compound	case	functional	remark	result
amorphous Al<sub>2</sub>O<sub>3</sub> with 7.2 OH/nm²	reaction O-H* + MoO2Cl2 → O-MoO2Cl* + HCl at a full inhibitor layer of (diethylamino)trimethylsilane (bound by SiMe3(NEt2) + H* → SiC3H9* + C4H11N; 2.7 per nm²), less one molecule per cell,, cell footprint 1.11 nm², gas pressure set to 10 Pa	transition-state theory on ωB97M-V//r2SCAN+rVV10	not checked against measurements; one patch of a glass that a learned potential made; the slab has a lower form; with estimated vibrations	log10 of net reaction events per site per second at 250 °C, disregarding competing reactions -0.9; log10 of net reaction events per site per second at 400 °C, disregarding competing reactions -0.8; log10 of net reaction events per site per second at 550 °C, disregarding competing reactions -0.8
bare Ru(0001)	O atom (in C9H10O3Ru; bonded to C) of reacted tricarbonyl(2,3-dimethylbutadiene)ruthenium (split into C8H10O2Ru (on Ru) and CO (on Ru)), coverage 0.99 per nm²	RPBE ΔSCF on r2SCAN+rVV10 geometries	its lab check passed, but had no case like this; other products may be lower; a charge-transfer final state, so the main line may lie higher	E<sub>B</sub>(O 1s) (E<sub>F</sub> = 0, calibrated to one experimental line) 532.32 eV
cyclo[C(CH<sub>2</sub>)CCHCHCH]* → cyclo[C(CH)CCHCHCH]* + H* on Pt(111)	-	r2SCAN+rVV10//rev-vdW-DF2	the same calculation in rev-vdW-DF2 missed its lab check	energy barrier for the surface reaction from the adsorbed initial state 1.00 eV
aluminum nitride	In atom occupying an Al lattice site	r2SCAN	-	Q<sub>Bader</sub>(In), q = 0 1.57 e
C<sub>2</sub>H<sub>4</sub>/ScSi(010) (Sc/Si-terminated, axis convention c < a < b)	-	optB88-vdW//rev-vdW-DF2	the same calculation in rev-vdW-DF2 missed its lab check	adsorption energy (negative values indicate binding) -0.96 eV; E<sub>form</sub> using CH<sub>4</sub> gas and H<sub>2</sub> gas as references 1.35 eV
GaEt3 adsorbed on Si(111), with one H on each top Si atom	coverage 0.87 × 10¹⁴ cm⁻², molecular state	r2SCAN+rVV10	-	net atoms-in-molecules (Bader) charge on the adsorbate -0.04 e; adsorbate-induced shift of the vacuum level 0.09 eV
gaseous Mn(dmae)2	dmae: 2-dimethylaminoethoxo	ωB97M-V//PBE0-D3(BJ)	-	energy of the quartet relative to the sextet 59.9 kJ/mol
dissociation of TiClBr into TiCl and Br in the gas phase	-	PBE0-D3(BJ)//ωB97X-D3(BJ)	not checked against measurements	0 K bond dissociation energy 4.31 eV
gaseous Zr(OMe)4	name: tetramethoxozirconium	ωB97M-V//ωB97X-D3(BJ)	not checked against measurements	IP_vert 9.69 eV; IE_ad 9.00 eV
gaseous nPr	name: propyl radical	r2SCAN-D4//ωB97X-D3(BJ)	this method's mean absolute error is over its lab check's limit; the ion is at best metastable	adiabatic electron affinity -0.21 eV
Ag at the Σ9 (111)/(-1-15)[1-10] asymmetric tilt grain boundary in fcc Cu	one solute atom per 1.00 nm²	PBEsol	the same calculation in r2SCAN missed its lab check	lowest segregation energy, referenced to a substitutional site in bulk Cu (negative values favour segregation) -0.43 eV
EtOH adsorbed on hydroxylated bixbyite In2O3(111), with 3.4 bridging OH per nm²	coverage 0.56 × 10¹⁴ cm⁻², molecular state	ωB97M-V//r2SCAN+rVV10	not checked against measurements	E<sub>ads</sub> (negative for stable adsorption) -1.24 eV
reaction CH<sub>3</sub>C(O)OOH + SiHF<sub>3</sub> → CH<sub>3</sub>COOH + SiF<sub>3</sub>(OH) in aqueous solution	purely implicit solvation in pure water, undissociated molecules at 1 M	ωB97M-V/SMD//B3LYP-D4	checked against only a few measurements	Δ<sub>r</sub>G(25 °C) -445.8 kJ/mol; electronic energy of reaction -453.1 kJ/mol
decomposition of adsorbed CCHCHC to adsorbed CHCHC and adsorbed atomic carbon on the Ir(111) surface	-	optB88-vdW//rev-vdW-DF2	the same calculation in rev-vdW-DF2 missed its lab check	energy barrier for the surface reaction from the adsorbed initial state 1.65 eV
interstitial O<sub>2</sub> in amorphous In-Zn-O (In:Zn = 1:2)	at a site beside a void where it rests at charge -1 as a superoxide ion, with O bonded to Zn at 2.08 Å, Zn at 2.15 Å, Zn at 2.49 Å, and O bonded to In at 2.22 Å, In at 2.47 Å	HISS	a learned potential made the glass; not checked against measurements, and a related check on crystals missed; one site in one model; includes a lasting rearrangement of the glass	(2-/1-) double acceptor level below the conduction band 0.82 eV
gaseous Pd(OH)	name: hydroxopalladium	binary-encounter-Bethe (BEB) theory on Hartree-Fock orbitals with an ωB97M-V threshold	not checked against measurements; Hartree-Fock's electronic state may differ from DFT's	maximum total electron-impact ionization cross section 7.84 Å²; incident electron energy at maximum ionization cross section 86 eV
gas-phase reaction Co(iPr-amd)2 → Co(iPr-amd)(CH3) + CH3CH(CH3)NC(CH3)NCHCH3	iPr-amd: N,N'-diisopropylacetamidinate	optB88-vdW//PBE0-D3(BJ)	the same calculation in ωB97M-V missed its lab check on main-group barriers; the saddle lies below the separated products	one-step enthalpy of activation, 298 K 182.5 kJ/mol
Ni at the Σ5 (310)[001] symmetric tilt grain boundary in fcc Rh	substituting for Rh, 4.38 solute atoms per nm²	PBEsol	the functionals differ on the solute's moment	magnetic moment at the Ni solute site 0.00 μB
amorphous In-Ga-Zn oxide (In:Ga:Zn = 5:1:3)	In atom (bonded to 6 O; 3.51 Å from the defect) at an O vacancy holding one H (charge +1; as H on metal; the missing O was bonded to 3 In and 1 Zn; nearest metals In at 2.0 Å, In at 2.2 Å, Zn at 2.2 Å, In at 2.7 Å and In at 3.5 Å)	HSE06 on r2SCAN geometries	such values missed their lab check, which had only other elements; a learned potential made the glass	nuclear quadrupole interaction constant C_Q(¹¹⁵In) -244 MHz
lone H<sub>2</sub> molecule on substrate-free graphene with a C6 ring vacancy whose 6 perimeter carbon sites are occupied by oxygen	-	rev-vdW-DF2 on r2SCAN+rVV10 geometries	r2SCAN+rVV10 missed its lab check on the few such cases measured	E(physisorbed system) − E(clean surface) − E(free adsorbate) -0.066 eV
w-GaN:Sc with Sc at 25% of cation sites	(0001) film, +1% biaxial strain, one Ga<sub>36</sub>Sc<sub>12</sub>N<sub>48</sub> SQS, single-domain	r2SCAN+rVV10	-	clamped-ion piezoelectric constant e33 -0.82 C/m2; internal-strain term of e33 2.63 C/m2; clamped-ion elastic modulus C33 370 GPa
phosphorus-substituted Al<sub>0.67</sub>Sc<sub>0.33</sub>N in the wurtzite structure at an anion-site concentration of 2.08%	relaxed lattice parameters and positions (zero stress), one Al<sub>32</sub>Sc<sub>16</sub>PN<sub>47</sub> SQS, no configurational averaging	r2SCAN+rVV10	-	static dielectric constant in the c-plane, strain-clamped 9.64; static relative permittivity ε<sub>r</sub> along c at constant strain 13.43
the gas-phase abstraction Cu(iPr-amd) + CH3 → Cu(CH3CH(CH3)NC(CH3)NC(CH3)CH3) + CH4	iPr-amd: N,N'-diisopropylacetamidinate	ωB97X-D3(BJ)	-	reaction entropy change ΔS at 298 K and a pressure of 1 bar -12.5 J/(mol K); ΣZPE(products) − ΣZPE(reactants) 6.2 kJ/mol
gas-phase reaction WF<sub>2</sub>(OH)⁻ → WF(OH)⁻ + F	-	ωB97M-V//ωB97X-D3(BJ)	not checked against measurements	D(0 K) 5.57 eV